Calculated properties

r²SCAN-D4//ωB97X-D3(BJ) run on the gas-phase dissociative ionization e⁻ + SnCl3(acac) → SnCl2(acac) + Cl⁺ + 2 e⁻, acac: acetylacetonato (remark: not checked against measurements) finished: thermochemical onset at 0 K = 16.46 eV
HSE06 ΔSCF run on Si₃N₄ on the polar planes of Al₀.₂₅Ga₀.₇₅N, N atom (bonded to 4 Ga at 1.94 to 1.96 Å; 1.3 Å into the Al0.25Ga0.75N from the interface at the metal face (0001) of Al0.25Ga0.75N) in a stack (remark: atoms' shifts narrowly missed their lab check; one small model of the interface) finished: nitrogen 1s binding energy minus its average over the interior of the Al₀.₂₅Ga₀.₇₅N = 0.14 eV
HSE06 run on β-Ga₂O₃ (C2/m), Y incorporated on the Ga sublattice, most favourable atomic arrangement for each defect charge (remark: not checked against measurements) finished: P_min (q = 0), lowest principal value of the elastic dipole tensor Pij (P > 0 for expansion) = 12.9 eV, middle principal value of the elastic dipole tensor Pij at q = 0 (positive = expands the crystal) = 14.1 eV, P1 in the 0 charge state (elastic dipole principal values ordered P1 ≥ P2 ≥ P3, positive for dilatation of the crystal) = 17.1 eV
HSE06 run on Al_Ga + F near the interface of amorphous Al₂O₃ on amorphous InGaZnO₄, a-InGaZnO₄ side of interface 1, d = 6.3 Å (remark: one site in one model) finished: total spin moment in charge state -1 = 0.00 μB
PBE0-D3(BJ)//ωB97X-D3(BJ) run on gas-phase dissociation InMeF(dmp) → InMeF + dmp, dmp: 3-dimethylaminopropyl (remark: not checked against measurements) finished: bond cleavage energy at 0 K = 3.17 eV
r²SCAN on r²SCAN+rVV10 geometries run on bare Cu(111) surface, Cl atom (bonded to Mo, and to 2 Cu of the surface; one of 2 alike) of intact adsorbed MoCl5, adsorbed at a surface density of 1.14 × 10¹⁴ per cm² finished: Cl Bader charge (ground state) = -0.55 e
HSE06 run on H2O/2OH defect from one additional water molecule in amorphous In-Ga-Zn-O (cation composition 10:1:1), at a site beside a void where it rests at charge 0 as two hydroxyls, with O bonded to In at 2.24 Å, In at 2.24 Å, In at 2.25 Å, and O bonded to Zn at 1.95 Å, In at 2.15 Å, Fermi level at the conduction band minimum, against water vapour (remark: a learned potential made the glass; not checked against measurements, and a related check on crystals missed; without dispersion; one site in one model) finished: ΔEf (charge 0) = -1.44 eV
HSE06 (relaxed in HSE06) run on amorphous indium zinc oxide (1:2 In:Zn) with one O replaced by Cl, O site coordinated by two Zn (2.02, 2.22 Å) and two In (2.09, 2.13 Å) in the pristine host (remark: a learned potential made the glass; not checked against measurements; one site in one model; may include the glass's own relaxation; the ion has left its site, so it's more like an interstitial near a neutral vacancy) finished: charge-state transition level (+/−) under the CBM = -0.16 eV
transition-state theory on HSE06-D3(BJ)//r²SCAN+rVV10 run on amorphous HfO₂ film surface with an areal OH density of 6.7/nm², tetrakis(dimethylamido)hafnium adsorbed on a full inhibitor layer of trimethoxy(phenyl)silane (bound by SiPh(OMe)3 + H* → SiC8H11O2* + CH4O; 2.5 per nm²), less one molecule per cell,, 1.19 nm² slab cell, gas phase at 10 Pa (remark: not checked against measurements; one patch of a glass that a learned potential made; the reference layer relaxed to a lower form; with estimated vibrations) finished: log10 of the equilibrium fractional coverage of the molecular (non-dissociated) precursor state at 250 °C, ignoring its reactions = -6.0
r²SCAN-D4//ωB97X-D3(BJ) run on electron-induced dipolar dissociation of gaseous MoOClBr into Br⁻ and MoOCl⁺ (remark: not checked against measurements) finished: thermochemical onset at 0 K = 8.90 eV
RPBE on rescaled PBEsol geometries run on Ir (Fm-3m), step kink (step edge ∥ [011]) on the (100) surface, modeled as a stepped and kinked (11 -2 1) surface, not reconstructed, inter-kink distance = 8.1 Å, terrace width = 9.9 Å (remark: the same calculation in r2SCAN+rVV10 missed its lab check) finished: kink formation energy Ek = 235 meV, estimated mean kink–kink distance for noninteracting thermal kinks at T = 25 °C = 1300 nm, estimated mean kink–kink distance for noninteracting thermal kinks at T = 200 °C = 43 nm, estimated mean kink–kink distance for noninteracting thermal kinks at T = 400 °C = 8.0 nm
PBEsol on r²SCAN+rVV10 geometries run on Ruddlesden-Popper Sr3Ti2O7 with 2 La for Sr and 2 Al for Ti in 2 formula units, lowest arrangement found, stress-free, space group Cmcm, the ideal Ruddlesden-Popper cell's axes a ≤ b (remark: not checked against measurements) finished: site-averaged aa component of the O Born effective charge tensor = -2.63 e, ⟨Z*bb⟩ of O = -2.63 e, mean Z*cc(O) = -2.51 e
r²SCAN ΔSCF on r²SCAN+rVV10 geometries run on hydroxylated α-Al₂O₃ (0001) facet with bridge-bonded OH at a surface concentration of 15.3/nm², surface O atom (bonded to Al, and to B of the adsorbate; 0.3 Å above the adsorbate-free surface's top heavy atom) beside the adsorbed product of the step O-H* + BCl3 → O-BCl2* + HCl, adsorbed at a surface density of 0.73 × 10¹⁴ per cm² (remark: its lab check passed, but had no case like this; the product may have lower forms) finished: O 1s BE (vs. E_vac of the adsorbate-free surface, one-point calibration to experiment) = 536.18 eV, O 1s binding energy shift relative to the substrate peak = 1.94 eV, initial-state term of ΔEB(O 1s) relative to the substrate line = 1.63 eV, O 1s core-level shift from the substrate line (final-state part only) = 0.31 eV
LAK on r²SCAN geometries run on amorphous oxide with a metal composition of In:Ga:Zn = 1:3:6, O atom (bonded to 2 Ga and 2 Zn; 3.27 Å from the defect) at an O vacancy holding one H (charge +1; as H on metal; the missing O was bonded to 1 Ga and 2 Zn; nearest metals Ga at 1.8 Å, Zn at 1.9 Å, Zn at 2.3 Å, Zn at 2.6 Å and Ga at 3.3 Å) (remark: such values missed their lab check; a learned potential made the glass) finished: ¹⁷O C_Q = 2.89 MHz
r2SCAN run on amorphous oxide with a metal composition of In:Ga:Zn = 2:1:1, O atom (bonded to 2 In and 1 Zn; 3.76 Å from the defect) at interstitial H (charge -1; as a hydroxyl; nearest metals Ga at 2.3 Å, Zn at 2.5 Å, In at 2.7 Å, In at 2.8 Å and Zn at 2.8 Å) (remark: such values missed their lab check; a learned potential made the glass; it may ionize in a larger cell; metals trap two of the electrons, and in HSE06 such forms are almost never as stable as charge +1; includes a lasting rearrangement of the glass) finished: ¹⁷O C_Q = 5.50 MHz, quadrupolar asymmetry = 0.83
ωB97M-V/SMD//B3LYP-D4 with no outer waters run on PdCl₃(OH)²⁻ (aq), square planar, spin multiplicity 1 finished: Pd–Cl Wiberg bond index = 0.40, palladium–hydroxo Wiberg bond order (WBO) = 0.43
r²SCAN + a Boltzmann size-effect model run on CuS₂ (Pnnm), J ∥ [100] on (011), single crystal, Fuchs-Sondheimer-type diffuse surfaces with p = 0 (remark: not checked against measurements; its bulk resistivity comes from a calculation that missed its lab check) finished: resistivity of a 5 nm wide square wire at 295 K = 34.0 μΩ-cm, resistivity of a 10 nm wide square wire at 295 K = 25.2 μΩ-cm, resistivity of a 20 nm wide square wire at 295 K = 20.9 μΩ-cm
r²SCAN-D4//ωB97X-D3(BJ) run on the gas-phase abstraction Al(CH3CH(CH3)O)(CH3)2 + CH3 → Al(CH3CH(CH3)O)(CH2)(CH3) + CH4 (remark: the same calculation in ωB97M-V missed its lab check on activation energies) finished: doublet TS enthalpy relative to isolated reactants (T = 298 K) = 32.0 kJ/mol
scalar-relativistic r²SCAN run on an isolated pair of neutral B and Mn atoms, lowest electronic state found, spin-unrestricted (remark: spin-contaminated, so the true ground state's may differ) finished: N↑ − N↓ at 0.9 Å separation = 2, N↑ − N↓ at 1.3 Å separation = 2, N↑ − N↓ at 1.4 Å separation = 2, N↑ − N↓ at 1.5 Å separation = 4, N↑ − N↓ at 1.6 Å separation = 4
ωB97M(2) with measured sublimation enthalpies and rev-vdW-DF2's formation energy of the solid run on the reaction Co(tmeda)Cl2(g) + 3 SiH4(g) → CoSi2(s) + tmeda(g) + SiCl2(g) + 6 H2(g), tmeda: tetramethylethylenediamine (remark: the same calculation in ωB97M-V missed its lab check) finished: ΔrH(298 K) = -0.26 eV
scalar-relativistic ωB97M-V run on argon–palladium neutral-atom pair in isolation, most stable electronic state found, E = 0 for the dissociated atoms (remark: not checked against measurements) finished: interatomic potential energy U(r) at r = 0.25 Å = 8761.4 eV, interatomic potential energy U(r) at r = 0.3 Å = 5837.8 eV, interatomic potential energy U(r) at r = 0.35 Å = 4014.7 eV, interatomic potential energy U(r) at r = 0.4 Å = 2795.0 eV, interatomic potential energy U(r) at r = 0.45 Å = 2010.1 eV, interatomic potential energy U(r) at r = 0.5 Å = 1485.1 eV
PBEsol run on amorphous SiO2 with 4.1 OH per nm², band of the C-H stretch of CH2 bonded to C and N (the higher in wavenumber of 2 such; one mode per cell) at the reacting site after the step O-H* + O-Hf(NEtMe)3* → (O)2Hf(NEtMe)2* + HNEtMe (earlier: Hf(NEtMe)4 binds at O-H and loses NEtMe as HNEtMe), 1.5 nm² cell (remark: one small patch, and a learned potential made the glass; the product may have lower forms) finished: mean internuclear distance r of the bonds taking part in the stretch = 1.105 angstrom
r2SCAN run on metal stack of fcc Al(111), 4 atomic planes of hexagonal close-packed Ru(0001), and fcc Al(111), stack order bottom-up, strains within 3%, close-packed directions coincident, electrodes aligned (remark: this method missed its lab check; an idealized interface) finished: adhesion energy between the ruthenium layer and the upper aluminum = 4.84 J/m2
PBE0-D3(BJ) run on gas-phase reaction TiF2Cl2 → TiFCl2 + F finished: reactant Ti-F distance to the leaving group = 1.734 angstrom, total WMBO to the leaving ligand = 0.93, relaxed force constant (1/compliance constant) of the scissile bond = 477 N/m, sum of Bader atomic charges over the leaving ligand in the reactant = -0.61 e, non-ZPE-corrected dissociation energy to fragments in their unrelaxed geometries = 558 kJ/mol